First-principles data

At the transition-state theory on r²SCAN+rVV10 level, (1-ethyl-1,4-cyclohexadiene)(ethylbenzene)ruthenium adsorbed on OH-terminated amorphous Al2O3 (7.2 OH nm⁻²) (surface cell area 1.11 nm²) (remark: not checked against measurements; one patch of a glass that a learned potential made; the slab has a lower form) shows an Arrhenius Ea for molecular desorption at 250 °C of 1.10 eV, a lg(A/s⁻¹) for desorption of the undissociated molecule, T = 250 °C of 18.6, a log10 of the rate coefficient for molecular desorption in s⁻¹ at 150 °C of 5.5, a log10 of the rate coefficient for molecular desorption in s⁻¹ at 250 °C of 8.0, a log10 of the rate coefficient for molecular desorption in s⁻¹ at 350 °C of 9.7 and a log10 of the rate coefficient for molecular desorption in s⁻¹ at 450 °C of 10.9. According to transition-state theory on optB88-vdW//r²SCAN+rVV10, bis(cyclopentadienyl)ruthenium adsorbed on TiN(111), with a full layer of O in the places of the next N, and H on one O in three (0.93 nm² cell) (remark: not checked against measurements) has an Arrhenius Ea for molecular desorption at 250 °C of 0.90 eV, a log10 of the rate coefficient for molecular desorption in s⁻¹ at 150 °C of 5.9, a log10 of the rate coefficient for molecular desorption in s⁻¹ at 250 °C of 8.0, a log10 of the rate coefficient for molecular desorption in s⁻¹ at 350 °C of 9.3 and a log10 of the rate coefficient for molecular desorption in s⁻¹ at 450 °C of 10.3.